First-principles data

With PBEsol on HSE06 geometries, we obtain for a lead-on-gallium substitution in β-Ga<sub>2</sub>O<sub>3</sub> (charge 0, spin 1/2, on the Ga site with 6 O at a mean 2.00 Å, about Cs symmetry, nucleus: Ga with 4 O at 1.81 to 1.85 Å, 3.44 Å from the atom with the most spin, mean of 2 alike) (remark: this charge is never the stable one) a ⁶⁹Ga quadrupole coupling constant of 22.2 MHz and a local spin population from Voronoi analysis of 0.006 electrons.

Calculations on a lithium-on-gallium substitution complexed with an arsenic-on-nitrogen substitution in hexagonal GaN (charge +1, spin 1/2, about C1 symmetry, nucleus: Ga with 4 N at 1.93 to 1.97 Å and 1 Li at 2.58 Å, 4.12 Å from the atom with the most spin) with DD-PBE0 on HSE06 geometries (remark: a lower, rearranged state exists) yield a ⁶⁹Ga quadrupole coupling constant of 7.79 MHz and a local spin population from Voronoi analysis of 0.003 electrons.